Task: estimate the HSE06 result for Li5Ni3Mn2O10 (space group P-1).
Answer: calculated Eg 1.65 eV

Q: What does HSE06 give for KEu(CO3)2 (space group C2/c)?
A: The calculated Eg is 2.73 eV.

Q: What does HSE06 give for KAgGaF6 (space group C2)?
A: The calculated Eg is 2.71 eV.

Q: What does HSE06 give for CsNbV2O8 (space group P21/m)?
A: The calculated Eg is 4.01 eV.

Task: estimate the HSE06 result for VS4At (space group P-1).
Answer: calculated Eg 0.00 eV

Q: What does r²SCAN give for PrZnSbO (space group P4/nmm) (remark: 4f levels left out)?
A: The calculated Eg is 0.38 eV.

Q: What does r²SCAN give for Ca2Ir3Ga9 (space group C2/c)?
A: The calculated Eg is 0.00 eV.

Task: estimate the HSE06 result for HfSi (space group Cmcm).
Answer: calculated Eg 0.00 eV